Crystal, Symmetry, Functional, Compression modulus [GPa]
L21 MnFe2Si, -, r2SCAN meta-GGA, 223
RhSbAs, P21/c, r2SCAN meta-GGA, 131
MoZr2O6, "C2/m, #12", r2SCAN meta-GGA, 230
RuSr3NaO6, "R-3c, #167", r2SCAN meta-GGA, 104
Li2Fe2Si3O10, P1, r2SCAN+U, 65
Cu4MgY, "F-43m, #216", r2SCAN meta-GGA, 103
Sc5RbTe8, "C2/m, #12", r2SCAN meta-GGA, 32
Ga2BaLi2Ge2, "R-3m, #166", r2SCAN meta-GGA, 48
triclinic CaGe2O5, -, r2SCAN meta-GGA, 135
Zr3HfSe6, "C2/m, #12", r2SCAN meta-GGA, 72
Fe3Co4Ga, P4/mmm, DFT (PBEsol), 212
Sc4Sr3O9, "R32, #155", r2SCAN+rVV10, 139